zincblende gallium arsenide in F-43m, No. 216, As-on-Ga antisite, spin magnetic moments of 1 and 0 μB in charge states +1 and 0, respectively / HISS (remark: this level is far from its measurements; such values missed their lab check) / vertical luminescence energy for conduction-band electron capture, initial defect charge +1 0.53 eV / vertical absorption energy for exciting an electron from the defect at charge 0 to the conduction band 0.79 eV / vertical emission energy for radiative capture of a hole by the defect in charge state 0 0.92 eV / vertical photoionization energy for hole emission from charge state +1 1.18 eV